Simulation summary

Crystal & Case & Functional & Remark & TS energy relative to separated reactants [eV] \\
\hline
a-HfO2 with an OH site density of 6.7 sites/nm² & reaction [C4H9S]* + Y(MeCp)3 → MeCp* + [C4H9S]Y(MeCp)2 (Y(MeCp)3 = tris(methylcyclopentadienyl)yttrium) at a full inhibitor layer of butanethiol (bound by BuSH + OH* → C4H9S* + H2O; 3.3 per nm²), in-plane cell area 1.19 nm² & rev-vdW-DF2//r2SCAN+rVV10 & not checked against measurements; from a constrained structure, not a true saddle; one patch of a glass that a learned potential made & 0.61 \\
W(110) (clean surface) & reaction [C3H2N2]H* + MoCl5 → [C3H2N2]MoCl4* + HCl at a full inhibitor layer of imidazole (bound by imidazole → C3H3N2* + ½ H2; 6.1 per nm²), in-plane cell area 1.48 nm² & optB88-vdW//r2SCAN+rVV10 & not checked against measurements; from a constrained structure, not a true saddle & -0.64 \\